Simulation summary

| compound | case | functional | remark | initial-state O 1s binding-energy shift (relative to its element's mean in the defect-free film) [eV] | initial-state O 1s binding-energy shift (relative to the same atom without the defect) [eV] |
|---|---|---|---|---|---|
| reduced-density amorphous InGaZnO4 (ρ = 5.53 g cm⁻³) | O atom (bonded to 4 In; 3.40 Å from the defect) at interstitial H (charge +1; as a hydroxyl; nearest metals In at 2.5 Å, In at 2.6 Å, Ga at 2.9 Å, In at 3.2 Å and In at 3.5 Å) | r²SCAN | not checked against measurements; a learned potential made the glass; without the cell's charged background, about 0.2 eV higher per unit of positive charge; with the core hole its sign may differ | 0.28 | 0.35 |
| amorphous mixed oxide of indium, gallium and zinc in the atomic proportions 3:1:1 | O atom (bonded to 3 In; 3.56 Å from the defect) at an O vacancy holding one H (charge -1; as H on metal; the missing O was bonded to 3 In and 1 Ga; nearest metals Ga at 1.6 Å, In at 1.8 Å, In at 2.3 Å, In at 2.7 Å and In at 3.4 Å) | r²SCAN | not checked against measurements; a learned potential made the glass; metals trap two of the electrons, and in HSE06 such forms are almost never as stable as charge +1; without the cell's charged background, about 0.2 eV higher per unit of positive charge; with the core hole its sign may differ | -0.37 | 0.07 |
| amorphous In-Zn oxide (In:Zn = 1:3) | O atom (bonded to 4 Zn; 3.68 Å from the defect) at interstitial H (charge -1; as a hydroxyl; nearest metals Zn at 2.4 Å, Zn at 2.9 Å, In at 2.9 Å, Zn at 2.9 Å and In at 3.0 Å) | r²SCAN | not checked against measurements; a learned potential made the glass; it may ionize in a larger cell; metals trap two of the electrons, and in HSE06 such forms are almost never as stable as charge +1; includes a lasting rearrangement of the glass; without the cell's charged background, about 0.2 eV higher per unit of positive charge; with the core hole its sign may differ | -0.14 | 0.27 |
| amorphous In-Ga-O with In:Ga = 3:1 | O atom (of a hydroxyl; neighbours In at 2.18 Å (which has 6 O), In at 2.20 Å (6 O), In at 2.24 Å (6 O); H at 1.022 Å; 1.02 Å from the defect) at interstitial H (charge +1; as a hydroxyl; nearest metals In at 2.4 Å, In at 2.4 Å, In at 2.8 Å, In at 2.9 Å and In at 2.9 Å) | r²SCAN | not checked against measurements; a learned potential made the glass; without the cell's charged background, about 0.2 eV higher per unit of positive charge; with the core hole its sign may differ | 0.68 | 0.79 |
| amorphous In-Ga-Zn oxide (In:Ga:Zn = 1:4:1) | O atom (bonded to 3 Ga; 3.30 Å from the defect) at interstitial H (charge -1; as H on metal; nearest metals Ga at 1.6 Å, Zn at 2.4 Å, Ga at 2.8 Å, Zn at 2.9 Å and Ga at 3.0 Å) | r²SCAN | not checked against measurements; a learned potential made the glass; usually not the lowest form at this charge; without the cell's charged background, about 0.2 eV higher per unit of positive charge; with the core hole its sign may differ | 0.49 | -0.40 |
| amorphous In-Zn oxide (In:Zn = 1:1) | O atom (bonded to 3 In and 2 Zn; to 2 In and 1 Zn without the defect; 3.65 Å from the defect) at interstitial H (charge -1; as a hydroxyl; nearest metals In at 2.6 Å, In at 2.7 Å, In at 3.2 Å, In at 3.2 Å and In at 3.4 Å) | r²SCAN | not checked against measurements; a learned potential made the glass; it may ionize in a larger cell; metals trap two of the electrons, and in HSE06 such forms are almost never as stable as charge +1; without the cell's charged background, about 0.2 eV higher per unit of positive charge; with the core hole its sign may differ | -0.01 | 0.34 |
| amorphous Ga-Zn-O with Ga:Zn = 2:1 | O atom (bonded to 3 Ga; 4.00 Å from the defect) at interstitial H (charge -1; as a hydroxyl; nearest metals Ga at 2.4 Å, Ga at 2.4 Å, Ga at 2.7 Å, Zn at 2.8 Å and Ga at 3.1 Å) | r²SCAN | not checked against measurements; a learned potential made the glass; metals trap two of the electrons; includes a lasting rearrangement of the glass; without the cell's charged background, about 0.2 eV higher per unit of positive charge; with the core hole its sign may differ | 0.42 | 0.07 |
| amorphous mixed oxide of indium, gallium and zinc in the atomic proportions 3:2:1 | O atom (bonded to 2 In and 1 Ga; to 3 In and 1 Ga without the defect; 3.31 Å from the defect) at an O vacancy with one H 2.8 Å away (charge -1; as H on metal; the missing O was bonded to 4 In; the metals nearest to the vacant site are In at 1.7 Å, In at 2.0 Å, In at 2.2 Å, In at 2.4 Å and Ga at 3.4 Å) | r²SCAN | not checked against measurements; a learned potential made the glass; it may ionize in a larger cell; metals trap two of the electrons, and in HSE06 such forms are almost never as stable as charge +1; without the cell's charged background, about 0.2 eV higher per unit of positive charge; with the core hole its sign may differ | 0.07 | -0.22 |
| amorphous In-Ga-Zn oxide (In:Ga:Zn = 1:2:1) | O atom (bonded to 2 In and 2 Zn; 3.45 Å from the defect) at interstitial H (charge -1; as H on metal; nearest metals In at 1.7 Å, Ga at 2.5 Å, Ga at 3.1 Å, Ga at 3.1 Å and In at 3.2 Å) | r²SCAN | not checked against measurements; a learned potential made the glass; usually not the lowest form at this charge; without the cell's charged background, about 0.2 eV higher per unit of positive charge; with the core hole its sign may differ | 0.31 | -0.05 |
| amorphous In-Zn-O with In:Zn = 5:1 | O atom (bonded to 4 In; 3.35 Å from the defect) at an O vacancy (charge +2; the missing O was bonded to 3 In; nearest metals In at 2.5 Å, In at 2.6 Å, In at 2.6 Å, In at 3.4 Å and In at 3.4 Å) | r²SCAN | not checked against measurements; a learned potential made the glass; without the cell's charged background, about 0.2 eV higher per unit of positive charge; with the core hole its sign may differ | 0.26 | 0.31 |
| amorphous Ga-Zn-O with Ga:Zn = 1:2 | O atom (bonded to 3 Ga; 2.60 Å from the defect) at an O vacancy (charge 0; the missing O was bonded to 1 Ga and 2 Zn; nearest metals Ga at 1.5 Å, Zn at 1.5 Å, Zn at 2.1 Å, Ga at 3.2 Å and Zn at 3.4 Å) | r²SCAN | not checked against measurements; a learned potential made the glass; with the core hole its sign may differ | 0.67 | 0.00 |
| amorphous mixed oxide of indium, gallium and zinc in the atomic proportions 1:3:6 | O atom (bonded to 2 In, 1 Ga and 1 Zn; 3.85 Å from the defect) at interstitial H (charge -1; as H on metal; nearest metals Zn at 1.6 Å, Zn at 1.8 Å, Ga at 2.5 Å, Zn at 3.1 Å and In at 3.2 Å) | r²SCAN | not checked against measurements; a learned potential made the glass; usually not the lowest form at this charge; without the cell's charged background, about 0.2 eV higher per unit of positive charge; with the core hole its sign may differ | 0.02 | 0.06 |
| amorphous In-Ga-O with In:Ga = 2:1 | O atom (bonded to 2 In and 2 Ga; 3.91 Å from the defect) at an O vacancy holding two H (charge +2; as one H on metal and a hydroxyl; the missing O was bonded to 4 In; nearest metals In at 2.1 Å, In at 2.2 Å, In at 2.5 Å, In at 2.6 Å and Ga at 3.6 Å) | r²SCAN | not checked against measurements; a learned potential made the glass; without the cell's charged background, about 0.2 eV higher per unit of positive charge; with the core hole its sign may differ | 0.69 | 0.20 |
| amorphous In-Zn-O with In:Zn = 2:1 | O atom (bonded to 3 In and 1 Zn; 3.95 Å from the defect) at interstitial H (charge +1; as a hydroxyl; nearest metals Zn at 2.3 Å, In at 2.6 Å, In at 2.7 Å, In at 2.7 Å and In at 2.8 Å) | r²SCAN | not checked against measurements; a learned potential made the glass; the structure isn't a minimum in HSE06; without the cell's charged background, about 0.2 eV higher per unit of positive charge; with the core hole its sign may differ | 0.38 | 0.14 |
| amorphous Ga-Zn-O with Ga:Zn = 5:1 | O atom (bonded to 2 Ga and 1 Zn; 3.04 Å from the defect) at an O vacancy holding two H (charge +2; as one H on metal and a hydroxyl; the missing O was bonded to 3 Ga; nearest metals Ga at 1.8 Å, Ga at 2.0 Å, Ga at 2.2 Å, Ga at 3.1 Å and Zn at 3.6 Å) | r²SCAN | not checked against measurements; a learned potential made the glass; without the cell's charged background, about 0.2 eV higher per unit of positive charge; with the core hole its sign may differ | -0.08 | 0.33 |
| amorphous In-Zn-O with In:Zn = 1:2 | O atom (bonded to 5 Zn; 2.80 Å from the defect) at an O vacancy with one H 2.9 Å away (charge -1; as H on metal; the missing O was bonded to 4 Zn; the metals nearest to the vacant site are Zn at 1.5 Å, Zn at 1.6 Å, Zn at 1.8 Å, Zn at 2.3 Å and Zn at 3.2 Å) | r²SCAN | not checked against measurements; a learned potential made the glass; it may ionize in a larger cell; metals trap two of the electrons, and in HSE06 such forms are almost never as stable as charge +1; without the cell's charged background, about 0.2 eV higher per unit of positive charge; with the core hole its sign may differ | -0.06 | 0.01 |
| amorphous Ga-Zn oxide (Ga:Zn = 1:5) | O atom (bonded to 1 Ga and 3 Zn; 3.11 Å from the defect) at an O vacancy holding one H (charge -1; as H on metal; the missing O was bonded to 1 Ga and 2 Zn; nearest metals Ga at 1.5 Å, Zn at 1.5 Å, Zn at 1.9 Å, Zn at 3.1 Å and Zn at 3.2 Å) | r²SCAN | not checked against measurements; a learned potential made the glass; it may ionize in a larger cell; metals trap two of the electrons, and in HSE06 such forms are almost never as stable as charge +1; without the cell's charged background, about 0.2 eV higher per unit of positive charge; with the core hole its sign may differ | 0.11 | -0.15 |
| amorphous In-Ga-Zn oxide (In:Ga:Zn = 2:1:3) | O atom (bonded to 2 In and 2 Zn; 3.46 Å from the defect) at an O vacancy (charge 0; the missing O was bonded to 2 In, 1 Ga and 1 Zn; nearest metals In at 1.7 Å, Zn at 1.9 Å, Ga at 2.1 Å, In at 2.7 Å and Zn at 3.7 Å) | r²SCAN | not checked against measurements; a learned potential made the glass; with the core hole its sign may differ | 0.11 | -0.21 |
| amorphous mixed oxide of indium, gallium and zinc in the atomic proportions 10:1:1 | O atom (bonded to 3 In and 1 Ga; 2.88 Å from the defect) at an O vacancy with one H 3.6 Å away (charge -1; as H on metal; the missing O was bonded to 3 In and 1 Zn; the metals nearest to the vacant site are In at 1.7 Å, In at 2.0 Å, In at 2.3 Å, In at 3.5 Å and In at 3.9 Å) | r²SCAN | not checked against measurements; a learned potential made the glass; it may ionize in a larger cell; metals trap two of the electrons, and in HSE06 such forms are almost never as stable as charge +1; without the cell's charged background, about 0.2 eV higher per unit of positive charge; with the core hole its sign may differ | 0.24 | 0.07 |
| amorphous Ga-Zn oxide (Ga:Zn = 1:1) | O atom (bonded to 2 Ga and 1 Zn; 3.61 Å from the defect) at an O vacancy with one H 2.4 Å away (charge -1; as H on metal; the missing O was bonded to 1 Ga and 2 Zn; the metals nearest to the vacant site are Ga at 1.4 Å, Zn at 1.6 Å, Zn at 1.7 Å, Ga at 3.3 Å and Ga at 3.4 Å) | r²SCAN | not checked against measurements; a learned potential made the glass; metals trap two of the electrons; without the cell's charged background, about 0.2 eV higher per unit of positive charge; with the core hole its sign may differ | 0.09 | 0.01 |
| amorphous In-Ga-O with In:Ga = 1:1 | O atom (bonded to 2 In and 2 Ga; 3.08 Å from the defect) at interstitial H (charge -1; as a hydroxyl; nearest metals Ga at 2.3 Å, Ga at 2.6 Å, In at 2.6 Å, In at 2.9 Å and Ga at 3.1 Å) | r²SCAN | not checked against measurements; a learned potential made the glass; metals trap two of the electrons, and in HSE06 such forms are almost never as stable as charge +1; includes a lasting rearrangement of the glass; without the cell's charged background, about 0.2 eV higher per unit of positive charge; with the core hole its sign may differ | 0.37 | 0.01 |
| amorphous form of Ga2O3 | O atom (bonded to 3 Ga; 2.89 Å from the defect) (the lower in shift of 2 such) at interstitial H (charge -1; as a hydroxyl; nearest metals Ga at 2.5 Å, Ga at 2.6 Å, Ga at 2.9 Å, Ga at 3.2 Å and Ga at 3.2 Å) | r²SCAN | not checked against measurements; a learned potential made the glass; it may ionize in a larger cell; metals trap two of the electrons; without the cell's charged background, about 0.2 eV higher per unit of positive charge; with the core hole its sign may differ | -0.58 | -0.95 |
| amorphous mixed oxide of indium, gallium and zinc in the atomic proportions 4:1:1 | O atom (bonded to 3 In; 3.42 Å from the defect) at interstitial H (charge +1; as a hydroxyl; nearest metals Zn at 2.5 Å, In at 2.6 Å, In at 2.6 Å, In at 3.3 Å and Zn at 3.4 Å) | r²SCAN | not checked against measurements; a learned potential made the glass; without the cell's charged background, about 0.2 eV higher per unit of positive charge; with the core hole its sign may differ | -0.12 | -0.05 |
| amorphous In-Ga-Zn oxide (In:Ga:Zn = 1:3:2) | O atom (bonded to 3 Ga; 3.10 Å from the defect) at an O vacancy holding one H (charge +1; as H on metal; the missing O was bonded to 3 Ga; nearest metals Ga at 1.8 Å, Ga at 1.8 Å, Ga at 3.3 Å, Ga at 3.4 Å and Ga at 3.4 Å) | r²SCAN | not checked against measurements; a learned potential made the glass; without the cell's charged background, about 0.2 eV higher per unit of positive charge; with the core hole its sign may differ | -0.47 | -0.58 |